## Ta2CaKO6 (#31)
r2SCAN results
crystal density: 7.12 g/cm3
decomposition energy (negative if stable): 45 meV atom⁻¹
cohesive energy: 6.61 eV per atom
electronic DOS g(EF): 0.19 per eV per atom

## AlFe2Ge2 (#156)
r2SCAN+rVV10 results
crystal density: 6.66 g/cm3
decomposition energy (negative if stable): 118 meV atom⁻¹
cohesive energy: 4.36 eV per atom
electronic DOS g(EF): 0.49 per eV per atom

## Al6Yb2SrBa6O18 (#58)
r2SCAN results
crystal density: 5.38 g/cm3
decomposition energy (negative if stable): 28 meV atom⁻¹
cohesive energy: 5.93 eV per atom

## h-MgO
r2SCAN results
crystal density: 3.04 g/cm3
decomposition energy (negative if stable): 62 meV atom⁻¹
cohesive energy: 5.19 eV per atom
experiment: MgO (Fm-3m): cohesive energy = 239 kcal/mol; MgO (periclase, Fm-3m): density = 3.6 g/cm³ (specific gravity)